First-principles data

KSn₄Te₅ (space group #12) / r2SCAN+rVV10 / E_f: -0.42 eV/atom